Simulation summary

1. [Fe(CH2N5)2(H2O)4] dissolved in water, octahedral, quintet, ligand bound by 2 ring N; ligand, in any protonation state: 5-aminotetrazolate: ωB97M-V/SMD//B3LYP-D4 with 12 explicit outer waters total IAO charge on the outer water molecules -0.16 e